Simulation summary

Compound, Space group, System, Theory, Remark, Result
Nb5Mo4Co intermetallic, P4/mmm, "(1 1 0) facet, 4.5 Å thick film", r2SCAN, -, surface energy 2.59 J/m2
LiBa3Ru2O9 (lithium barium ruthenium oxide), P-3m1, "V_O^{×} (next to 1 Ru), 30-atom cell, μi = μi(pure element)", PBEsol, -, formation energy 2.88 eV
Y2CrMnO6 (yttrium chromium manganese oxide), P21/c, "(0 1 0) facet, 8.5 Å thick film", HSE06, not the ground state, surface energy 1.26 J/m2
Ir6Zn3AlGa2 intermetallic, Cmmm, -, SevenNet-0 (machine-learned potential), -, volume 14.2 Å³/atom
Mg5Sn2 intermetallic, Ibam, "(0 1 0) facet, 14.1 Å thick film", r2SCAN, -, surface energy 0.63 J/m2
SiGe, P63mc, "neutral Si vacancy (site 2 of 3), 36-atom cell, Ge-rich", r2SCAN, doubtful, formation energy 3.63 eV
L12 InPt3, -, "Hg_In, 1-in-8 replacement", r2SCAN, -, lattice constant a 4.017 Å; mean distance from the doped site to its 12 nearest neighbours 2.859 Å; change in volume per atom 0.160 %
Bi2SbScSe6, Cm, -, LDA, -, computed band gap 0.72 eV
ZrMn2Pd9, P4/mmm, "Zn substituting for Pd (site 4 of 4), 1 in 18", BEEF-vdW, doubtful: it includes the strain energy of another functional's geometry, substitution energy -0.37 eV
Pb2SnS3 (lead tin sulfide), -, "(100) slab, ≈8-Å-thick layer, film plane {110} in the underlying cubic frame, outermost Pb exchanged for Cd", HISS+SOC, -, computed band gap 1.62 eV
Zr3Ta2Ge3, P63/mcm, "neutral Ta vacancy, 32-atom cell, from the pure elements", r2SCAN, -, formation energy 1.77 eV
CdRhF6, R-3, "neutral Rh interstitial, 32-atom cell, from the pure elements", r²SCAN+rVV10, -, formation energy -0.43 eV
In2S2Se, -, "Sb_Se in a sheet, Sb doping level: 11.1%", PBEsol, -, work function 5.94 eV
Mg3PdZn intermetallic, C2/m, -, PET-OMat-S (machine-learned potential), -, volume 18.0 Å³/atom
TaTi5C4Si2, P-3m1, "neutral Si vacancy, 48-atom cell", r²SCAN+SOC, -, density of states within about 0.4 eV of the Fermi level 0.362 states/eV per atom
Zr2GaN (zirconium gallium nitride), P63/mmc, "Hf_Zr, 1-in-16 replacement", r2SCAN, -, substitution energy 0.10 eV
Bi2ILuO4, P4/mmm, -, r2SCAN, -, computed widest gap near the Fermi level 1.812 eV; computed gap between filled and empty levels 1.812 eV
Ta2Al3 intermetallic, -, "(100) slab, t ≈ 9 Å, outermost Al atoms replaced with Cu", PBEsol, -, mean distance to the nearest neighbour 2.593 Å; height between the outermost atoms 7.790 Å; distance from a replaced site to the nearest atom of the rest of the film 2.406 Å
RuRh2Al3 intermetallic, P4/mmm, "Rh_Ru^{×}, 24-atom cell, μi = μi(pure element)", HSE06, doubtful: it includes the strain energy of another functional's geometry, formation energy -1.18 eV
Al2B2GaN2P3, Imm2, -, PBEsol, -, formation energy -0.22 eV/atom
Al2Ga4S3Te3, Cm, -, SCAN+rVV10, -, formation energy -0.58 eV/atom
NiNb2S4Se2, C2/m, "sheet, 1 layer", r²SCAN+D3(BJ), -, mean distance to the nearest neighbour 2.344 Å; height between the outermost atoms 3.417 Å; lattice constant a 3.319 Å; lattice constant b 17.89 Å
Mg3RuZn8 intermetallic, P3m1, "Cd_Mg (next to 1 Mg, 3 Ru and 12 Zn), 1-in-9 replacement", r2SCAN, -, lattice constant a 5.059 Å; lattice constant c 8.121 Å; mean distance from the doped site to its 16 nearest neighbours 2.971 Å; change in volume per atom 0.279 %
Ba2AuInO4 (barium gold indium oxide), P4/mmm, "V_Au^{×}, 32-atom cell, μi = μi(pure element)", LDA, doubtful: it includes the strain energy of another functional's geometry, formation energy 1.83 eV
Sc4AsTe3, Cmmm, -, r2SCAN, -, lattice constant a 8.262 Å; lattice constant b 11.60 Å; lattice constant c 4.060 Å
primitive tetragonal B4Rh4Y, -, -, MS-B86bl, -, density of states within about 0.4 eV of the Fermi level 0.402 states/eV per atom
EuHg, Pm-3m, "(110) surface, 5.4 Å film", PBEsol+SOC, -, net magnetic moment 3.57 μB/atom
Cs2Zn3S4 (cesium zinc sulfide), Ibam, "V_S^{×}, 36-atom supercell", DD-r²SCANH, -, computed widest gap near the Fermi level 3.782 eV; computed gap between filled and empty levels 3.782 eV
FrNbOBr4, C2, "neutral Fr vacancy, 35-atom cell", PBEsol, -, net spin moment of the cell 1 μB; largest spin moment on one atom 0.385 μB
Mo3SSe3Te2, Cm, -, r²SCAN+rVV10, -, formation energy -0.63 eV/atom
UAgCu4 intermetallic, F-43m, "In_Ag, In doping level: 25%", HSE06, not the ground state, density of states within about 0.4 eV of the Fermi level 0.422 states/eV per atom; spin polarisation near the Fermi level 8.97 %; net spin moment of the cell 12.43 μB; largest spin moment on one atom 2.611 μB
ZrTa8Nb2 intermetallic, C2/m, "(0 0 1) facet, 21.4 Å thick film", r²SCAN+D3(BJ)+SOC, -, computed band gap 0.00 eV